- C vacancy near the interface of a SiO₂ layer on 4H-SiC(11̄00), 2.0 Å into the 4H-SiC from interface 1, at a site bonded to 4 Si: hybrid DFT (HSE06) (remark: one site in one model; the defect moves or rebonds away from this site; this method missed its lab check) effective correlation energy U (charge 0) 0.91 eV
- Pb2ZrTiO6 (R3m), Li on Pb's site, on the 3a site with 9 O neighbours at a mean 2.77 Å: DD-RSH-CAM (remark: this charge state isn't settled) distance from the Li atom to its nearest neighbour, O (charge +3) 1.94 Å, displacement of the Li atom from the lattice site (charge +3) 0.49 Å, distance from the Li atom to its nearest neighbour, O (charge +2) 1.92 Å, displacement of the Li atom from the lattice site (charge +2) 0.70 Å, distance from the Li atom to its nearest neighbour, O (charge -1) 1.93 Å, displacement of the Li atom from the lattice site (charge -1) 0.71 Å
- the reaction SiH4* → SiH3* + H* on Si-terminated CoSi2(111) precovered with 5.4 Co per nm², 1.12 nm² cell: rev-vdW-DF2 (remark: this method missed its lab check on clean surfaces' barriers; no saddle was found on the path) energy of the proposed path's top above the separately adsorbed products 1.02 eV, energy of the proposed path's top relative to the gas-phase reactant -1.66 eV
- reaction Ru(CH2CHCHCH2)(PhEt)* → Ru(cyclo[C(CHCH3)CHCHCHCHCH])(CH2CHCHCH2)* + H* on Ru(0001) precovered with 7.5 CO per nm², 1.59 nm² cell, PhEt: ethylbenzene: harmonic transition-state theory on optB88-vdW//rev-vdW-DF2 (remark: the same calculation in rev-vdW-DF2 missed its lab check on clean surfaces' barriers; may be too fast, as any rise to the separated fragments isn't counted) log10 of the reaction probability per collision from the gas (300 °C, if the layer doesn't block it) 0.0
- gaseous RhI4, name: rhodium tetraiodide: binary-encounter-Bethe (BEB) theory on G0W0 levels//ωB97X-D3(BJ) (remark: not checked against measurements) total electron-impact ionization cross section at 10 eV 0.839 Å², total electron-impact ionization cross section at 12 eV 3.75 Å², total electron-impact ionization cross section at 15 eV 9.13 Å², total electron-impact ionization cross section at 20 eV 15.9 Å², total electron-impact ionization cross section at 30 eV 23.7 Å², total electron-impact ionization cross section at 50 eV 28.0 Å²
- divanadium nitride (V₂N) (P3̄1m), Be impurity, rich limits set by the pure elements or spontaneous vacancies, ignoring other compounds: DFT (r2SCAN) (remark: this method missed its lab check; this route is in doubt) equilibrium activation energy of diffusion by V vacancies, from its most stable site (V-rich) 5.38 eV, equilibrium activation energy of diffusion by V vacancies, from its most stable site (N-rich) 3.26 eV
- ferroelectric o-phase (Pca21) Hf₀.₅Zr₀.₅O₂ (001) layer between two grounded Ta (110) contacts, 8 cation planes thick, ordered alloy, bcc Ta strained to fit the film, abrupt single-domain model, polarization counted from cubic fluorite, polarized from bottom to top, with one O moved from the film's outermost layer into the electrode at the bottom interface, one per 79 Å², neutral cell: r2SCAN+rVV10 (remark: not checked against measurements) distance from the emptied site to the nearest Zr (after relaxation) 2.30 Å, distance from the emptied site to the nearest Ta (after relaxation) 2.10 Å, distance from the emptied site to the nearest O (after relaxation) 2.50 Å, distance from the emptied site to the nearest Hf (after relaxation) 2.32 Å, distance from the moved O to the nearest Ta (after relaxation) 2.08 Å
- amorphous In-Zn oxide (In:Zn = 1:3), O atom (neighbours Zn at 1.91 Å (which has 3 O), In at 2.11 Å (6 O), Zn at 2.13 Å (4 O), Zn at 2.18 Å (4 O); 2.73 Å from the defect) at an O vacancy (charge +2; the missing O was bonded to 4 Zn; nearest metals Zn at 1.5 Å, Zn at 1.9 Å, Zn at 2.8 Å, Zn at 2.9 Å and Zn at 3.0 Å): LAK on r2SCAN geometries (remark: such values missed their lab check; a learned potential made the glass; includes a lasting rearrangement of the glass) quadrupole coupling C_Q of ¹⁷O -1.73 MHz, field-gradient asymmetry η 0.89
- reaction [CH3][N]1[SiH]2[N]([CH3])[C]12[CH3]* → cyclo[C(CH3)N(CH3)SiHN(CH3)]* on Ni/Si-terminated NiSi(010) (axes b < a < c): harmonic transition-state theory on optB88-vdW//rev-vdW-DF2 (remark: the same calculation in rev-vdW-DF2 missed its lab check on barriers; a pose with a barely broken bond is lower; it probably has a faster way to split; an earlier saddle may be higher; further bonds break past the saddle) log10 of the forward rate constant in s⁻¹ (200 °C) 12.7, log10 of the forward rate constant in s⁻¹ (300 °C) 12.7, log10 of the forward rate constant in s⁻¹ (400 °C) 12.8
- N vacancy near the pseudomorphic Al₀.₂₅Ga₀.₇₅N/GaN(0001) interface, 1.6 Å into the Al0.25Ga0.75N from interface 2, the N face, (000-1), of GaN against Al0.25Ga0.75N: HISS (remark: one site in one model; a metastable level in HSE06; the same calculation in HSE06 missed its lab check) transition level above valence band of GaN (+3/+2) 0.89 eV, transition level above valence band of GaN (+2/+1) 0.83 eV
- magnesium oxide (MgO) (Fm3̄m), migration of the S_{O}–Vac_{O} pair, path: the lowest for long-range travel, charge +2: DFT (PBEsol) (remark: not checked against measurements) lowest principal value of the saddle's elastic dipole less the ground state's orientation average (positive if it expands the crystal) -2.0 eV, middle principal value of the saddle's elastic dipole less the ground state's orientation average (positive if it expands the crystal) 5.2 eV, highest principal value of the saddle's elastic dipole less the ground state's orientation average (positive if it expands the crystal) 15.8 eV
- iodine-doped In₂O₃ (Ia-3) containing 9.5×10²⁰ cm⁻³ of substitutional I_O (2.08% of that sublattice), periodic array of neutral dopants, at the undoped r2SCAN lattice, no spin-orbit coupling: LAK on r2SCAN geometries (remark: the same calculation in HSE06 missed its lab check) rise of the absorption edge (undoped host with as many electrons in rigid bands) 1.184 eV, optical effective mass (undoped host with as many electrons in rigid bands) 0.392 m_e, unscreened plasma energy (undoped host with as many electrons in rigid bands) 1.83 eV
- CF2 adsorbed on α-cristobalite SiO2(101) with 4.9 OCH3 per nm², coverage 0.61 per nm², intact: r2SCAN+rVV10 (remark: distant slab atoms move, so it may depend on the cell's size; at best metastable, as a reacted form is lower in r2SCAN+rVV10) deformation energy of the surface 0.08 eV, deformation energy of the adsorbate 0.00 eV, interaction energy of the deformed adsorbate and surface -0.33 eV, nonlocal dispersion term of the adsorption energy -0.18 eV, zero-point energy change on adsorption 0.03 eV, highest harmonic wavenumber of the adsorbate 1191 cm-1
- zinc-blende InP (F-43m), C on P's site next to Si on In's site, charge 0, atom: In with 1 C at 2.30 Å and 3 P at 2.59 to 2.63 Å, 2.3 Å from the defect: r2SCAN ΔSCF (remark: such values missed their lab check, which had only other elements; one k-point can split like atoms by about 0.3 eV) core-level In 3d binding-energy shift (relative to the perfect crystal) -0.04 eV, initial-state part of the In 3d shift (relative to the perfect crystal) -0.07 eV, final-state (screening) part of the In 3d shift (relative to the perfect crystal) 0.03 eV
- O(2×1)/Mo(110) with threefold-hollow adsorption at θ_O = 0.5, F atom (bonded to 2 Mo of the surface) of reacted ClF3 (split into Cl (on Mo) and 3 × F (on Mo)), coverage 0.89 per nm²: RPBE ΔSCF on r2SCAN+rVV10 geometries (remark: its lab check passed, but had no case like this; other products may be lower) core-level F 1s binding energy (from the Fermi level, calibrated to one measured line) 684.10 eV
- manganese replacing aluminum at a Σ5 (210)[001] symmetrical tilt boundary in CsCl-structured NiAl, 1.36 solute atoms per nm²: r2SCAN + Landauer transport (remark: this method missed its lab check on pure metals' clean boundaries; what a magnetic solute adds depends strongly on the functional; may not be converged) specific resistance added to the clean boundary's 0.044 fΩ m², specific resistance 0.861 fΩ m², mean electron reflection probability 46.7 %, Landauer conductance per area 0.5423 ×10¹⁵ S/m²